Computed values

r²SCAN+rVV10 run on α-cristobalite SiO2(101) with 4.9 single silanols per nm², band of the Si-O stretch of OH bonded to Al and Si (one mode per cell) at the reacting site after the step O-SiMe3* + AlMe2(OiPr) → O-AlMe(OiPr)* + SiMe4 (earlier: SiMe3(NMe2) binds at O-H and loses NMe2 as HNMe2), 1.6 nm² cell (remark: such values missed their lab check in r2SCAN+rVV10; the product may have lower forms; less sure, as it couples to atoms that were held) finished: harmonic wavenumber = 818 cm-1, harmonic wavenumber with D in place of H = 789 cm-1